GaAlPN [I-4m2, #119] was studied in HSE06 hybrid DFT (remark: doubtful: the cell and its end members may not have kept one structure), where its energy of mixing from Ga2PN and Al2PN in the P4/mmm structure equals 11.99 meV/atom.
Within HSE06 hybrid DFT, ordered Al₁.₅Ga₀.₅PN [I4/mmm, #139] (remark: doubtful: the cell and its end members may not have kept one structure) is found to have an energy of mixing from Ga2PN and Al2PN in the P4/mmm structure of -4.803 meV/atom.
AlGa3P2N2 [I4/mmm] was studied in GAM (remark: doubtful: the cell and its end members may not have kept one structure), where its energy of mixing from Ga2PN and Al2PN in the P4/mmm structure equals 21.53 meV/atom.